First-principles data

Q: What does r2SCAN meta-GGA give for the (101) face of KNi2P4 (I4/mmm, No. 139) (without spin polarization)?
A: The surface energy is 0.7 J/m².

Q: What does r²SCAN+rVV10 give for the (110) face of BaHgS2 (Pmc21, No. 26)?
A: The surface energy is 0.6 J/m².